Computed values

C17H14N2O3 (space group P-1) / r²SCAN+rVV10 shifted to the HSE06 gap / refractive index at 589 nm (at 19° from b) 1.68 / refractive index at 589 nm (at 19° from c) 1.88 / refractive index at 589 nm (at 30° from a) 2.10
monoclinic AgCuO6V2 (space group C2/c) / r²SCAN shifted to the HSE06 gap / refractive index at 589 nm (at 17° from c) 2.64 / refractive index at 589 nm (along b) 3.19 / refractive index at 589 nm (at 39° from a) 3.56